DFT results

Calculations on Cu3Au3Ga2Al (P-62m) with r2SCAN meta-GGA yield a formation enthalpy of -0.10 eV/atom.

Calculations on KCdAs (P4/nmm) with r2SCAN+rVV10 yield a formation enthalpy of -0.56 eV/atom.

Calculations on TlDy15O23(O2) (P1) with r2SCAN meta-GGA yield a formation enthalpy of -3.60 eV/atom.

Calculations on gamma-gallium(II) selenide (R3m) with r2SCAN+rVV10 yield a formation enthalpy of -0.67 eV/atom. Experimentally, GaSe (phase not stated) has a formation enthalpy of -38.5 kcal/mol, or -0.835 eV/atom (298 K).